1. Fe2Ni in Fd-3m: MACE-MPA-0 (machine-learned potential) energy difference ΔE with respect to the Cmme phase 183.2 meV atom⁻¹
2. NbW in Pm-3m: MACE-MPA-0 (machine-learned potential) energy difference ΔE with respect to the Cmme phase -3.93 meV atom⁻¹
3. B2 WMo in Pm-3m: PBEsol (remark: doubtful: it includes the strain energy of another functional's geometry) energy difference ΔE with respect to the Cmme phase -17.58 meV atom⁻¹
4. LiCuO in I4/mmm, no. 139: PBEsol energy difference ΔE with respect to the Cmme phase -143.8 meV atom⁻¹